Computed values

HfTa3Ni2 (Fmm2), (100) surface, no spin; r2SCAN; surface energy γ 2.71 J m⁻²
Pd7In(1 0 0) surface (#225); LDA; surface energy γ 1.98 J m⁻²
Ca3IrO6 (R-3), (01-12) surface; r2SCAN; surface energy γ 1.07 J m⁻²
Ga4Ti7O16(10-17) surface (#166); r2SCAN; surface energy γ 0.69 J m⁻²
Zr3Ga2Ge3Te(0 0 1) surface (#59); r2SCAN; surface energy γ 0.17 J m⁻²
Li6MgO4 (Fd-3m), (331) surface; r2SCAN; surface energy γ 1.01 J m⁻²
KNaBi2Te4(01-18) surface (#166); r²SCAN+rVV10; surface energy γ 0.32 J m⁻²
tetradymite-type Sb2Te2Se(0001) surface; r²SCAN+rVV10; surface energy γ 0.16 J m⁻²
Cu2AlO2(01-11) surface (#164); r2SCAN; surface energy γ 0.90 J m⁻²
LiSn2O3(OH)3(0 1 0) surface (#8); r²SCAN+rVV10; surface energy γ 1.86 J m⁻²
SnNb7S16 (Pmma), (100) surface; r²SCAN+rVV10; surface energy γ 0.18 J m⁻²
Ag2CdSnSeS3(0 1 0) surface (#8); r²SCAN+rVV10 (remark: perhaps lowered by a distortion); surface energy γ 0.57 J m⁻²